DD-PBE0 on r²SCAN geometries gives an Ru atom dissolved interstitially in amorphous CaMgSi2O6 (ε_F = E_g/2, referenced to the VBM) (remark: not checked against measurements; a learned potential made the glass) a thermodynamically stable charge state of 2 e.
HSE06-D3(BJ)//r²SCAN+rVV10 predicts that the reaction Hf(tfac)* + 3 F* → Hf vacancy + HfF3(tfac)(g) (tfac = trifluoroacetylacetonate) at a top Hf atom (originally bonded to 6 F; already out on the surface, 6.3 Å from its lattice site) on fluorinated monoclinic HfO2(-111), with 18.3 F per nm² (in a rebuilt form of the surface, 1.31 nm² cell) (remark: not checked against measurements; the surface has many rebuilt forms, and lower ones may exist; the surface is metastable, as it has a lower form) has an E_des of the etch product of 3.33 eV.
HSE gives an O vacancy near the interface of Hf0.5Zr0.5O2/SiO2 on Si(001) (0.2 Å into the Si from interface 4, the lower (001) face of Si against SiO2, at a site bonded to 2 Si) (remark: one site in one model; one charge is only metastable; this method missed its lab check) a defect level for the vertical transition from charge -2 to -1, measured from the silicon valence band edge of 0.82 eV, an E_relax after vertical transition (-2 → -1) of 0.48 eV and a ΔQ = (Σ m_i ΔR_i²)^½ between charge states -1 and -2 of 3.4 amu^½ Å.
RPBE predicts that Y at the Σ5 (310)[001] symmetric tilt grain boundary in fcc Cu (one solute atom per 0.81 nm²) (remark: the same calculation in r2SCAN missed its lab check) has a minimum segregation energy over all sites, relative to a substitutional site in bulk Cu (negative if bound) of -1.95 eV.